| compound | symmetry | system | theory | remark | result |
|---|---|---|---|---|---|
| GaInN₂ | Pmc2₁ | - | Boltzmann equation in r2SCAN | - | coherence fraction κC/(κP + κC) at room temperature from r2SCAN BTE calculations 0.00 %; κL,max/κL,min at room temperature (r2SCAN, BTE) 1.40; lattice thermal conductivity along the least conductive direction at room temperature (BTE, r2SCAN) 62.54 W m⁻¹ K⁻¹; mean relative phonon linewidth at room temperature (r2SCAN) 0.3 %; orientationally averaged κ_lat at room temperature from r2SCAN 73.38 W m⁻¹ K⁻¹ |
| BCdRh₃ | Pm3̄m | - | r2SCAN, quasi-harmonic to first order | - | average linear CTE at room temperature (r2SCAN) 9.7 ppm/°C; average linear thermal expansion coefficient from 300 to 1000 K calculated with r2SCAN 10.6 ppm/°C; mode-averaged Grüneisen parameter at room temperature calculated with the r²SCAN functional 2.13; r2SCAN thermal pressure coefficient at room temperature 5.71 MPa/K |
| O₁₀Sn₂Ti₃ | Cmm2 | - | r2SCAN+rVV10 | - | V/N 11.0 Å³ per atom |
| Th₂Tl₃ | P4/m | - | r²SCAN | - | modulus of elasticity in shear 29 GPa; E-modulus 77 GPa |
| Pu2Mo2C3 | C2/m | - | r²SCAN | - | magnetic moment 0.00 Bohr magnetons per atom |
| CuGd₃O₆ | P1̄ | - | r²SCAN | - | max. atomic moment 6.85 μ_B; μ0M 0.00 T; E(lowest non-FM order) − E(FM) -4 meV per magnetic atom |
| ilmenite-type CuO₃V | R3̄ | - | r2SCAN+U | - | V/N 10.1 Å³ per atom |
| Sb2Se2S | R-3m | - | rev-vdW-DF2 | - | mass per unit volume 5.50 g/cm³; formation energy with respect to competing phases -2 meV atom⁻¹ |
| Fe7Co | Im-3m | (211) surface | r²SCAN | - | surface formation energy 2.66 J/m^2 |
| ClNNd₂ | P6₃/mmc | - | r²SCAN | 4f moments left out | magnetic moment 0.00 Bohr magnetons per atom |
| Ni₁₂P₇Y₂ | P6̄ | - | r2SCAN+rVV10 | - | width of the hyperbolic energy window 0.00 eV; C* 6; L* value 73; a* 1; b* 6; lowest principal plasma energy 1.23 eV |
| Be₂PtTa₂ | P4/mbm | (100) slab | r²SCAN | - | work function φ 3.97 eV |